Q: What does SOGGA give for trigonal GeTi$_4$S$_7$Se$_3$ (P3m1, trigonal) (on the lattice of GeSn4S7Se3)?
A: The theoretical bandgap energy is 0.00 eV.

Q: What does r2SCAN meta-GGA give for tetragonal Ba$_6$Bi$_3$N$_2$ (I4/mmm, tetragonal)?
A: The atomic volume is 37.7 Å3/atom.